Benchmark for WO3 (Pbcn)

Density. Calculations give 7.17 g/cm³ with HSEsol, 7.14 g/cm³ with r2SCAN+U, 7.13 g/cm³ with r2SCAN meta-GGA and 6.973 g/cm³ with HSE06 hybrid DFT. Measurements give 7160 kg/m³, or 7.16 g/cm³ (orthorhombic, 298 K).